Computed values

Task: estimate the DFT-r2SCAN result for Sc2O2S (P63/mmc).
Answer: hull distance 0.0 meV per atom, cohesive energy of the solid 6.68 eV per atom and theoretical density 3.78 g/cc